Computed values

(110)-oriented rocksalt ScN surface, d_slab = 11.1 Å by RPBE (remark: doubtful: it includes the strain energy of another functional's geometry) => surface energy 2.51 J/m2